[MS-PBEl] SrAs2O6 (P63/mcm): theoretical bandgap = 4.31 eV